{"formula": "Hf4PdRh", "sg": "Cmmm, #65", "case": "(1 0 0) face, 9.2 Å thick film", "xc": "HSE06", "remark": "doubtful: it includes the strain energy of another functional's geometry", "surface formation energy [J m⁻²]": 1.89}
{"formula": "TaAl", "sg": "P63/mmc", "case": "(11-20) surface, 8.7 Å film", "xc": "TM", "remark": "doubtful: it includes the strain energy of another functional's geometry", "surface formation energy [J m⁻²]": 2.57}
{"formula": "AgCu2Al2", "sg": "P4/mbm", "case": "(100) surface, 3.6 Å film", "xc": "EAM (force field)", "surface formation energy [J m⁻²]": 1.31}
{"formula": "Na2HgF4", "sg": "C2/m", "case": "(010) surface, 6.8 Å film", "xc": "BEEF-vdW", "remark": "doubtful: it includes the strain energy of another functional's geometry", "surface formation energy [J m⁻²]": 0.43}
{"formula": "GaAl4As2Sb3", "sg": "I-4m2", "case": "(100) surface, 8.4 Å film", "xc": "r2SCAN", "surface formation energy [J m⁻²]": 0.66}
{"formula": "tungsten diarsenide", "sg": "C2/m, #12", "case": "(0 1 0) face, 9.9 Å thick film", "xc": "r2SCAN+SOC", "remark": "doubtful: it includes the strain energy of another functional's geometry", "surface formation energy [J m⁻²]": 1.38}
{"formula": "AgPtY", "sg": "Cmcm, #63", "case": "(0 1 0) face, 19.0 Å thick film", "xc": "r2SCAN", "surface formation energy [J m⁻²]": 1.57}
{"formula": "BaBe2N2", "sg": "I4/mcm, #140", "case": "(1 0 1) face, 9.3 Å thick film", "xc": "PBEsol+D3", "remark": "doubtful: it includes the strain energy of another functional's geometry", "surface formation energy [J m⁻²]": 1.28}
{"formula": "BiFeO6Pb2", "sg": "C2/m, #12", "case": "(0 1 0) face, 8.5 Å thick film", "xc": "LDA", "remark": "not the ground state; doubtful: it includes the strain energy of another functional's geometry", "surface formation energy [J m⁻²]": 1.25}
{"formula": "Mo3W4", "sg": "R3m, #160", "case": "(11-20) face, 11.1 Å thick film", "xc": "optPBE-vdW", "remark": "doubtful: it includes the strain energy of another functional's geometry", "surface formation energy [J m⁻²]": 3.16}
{"formula": "In2IrO6", "sg": "P4_2/mnm, #136", "case": "(0 0 1) face, 4.9 Å thick film", "xc": "HSE06", "remark": "doubtful: it includes the strain energy of another functional's geometry", "surface formation energy [J m⁻²]": 1.67}
{"formula": "IrPtRh2", "sg": "P4/mmm, #123", "case": "(1 1 0) face, 3.8 Å thick film", "xc": "r2SCAN+SOC", "surface formation energy [J m⁻²]": 2.62}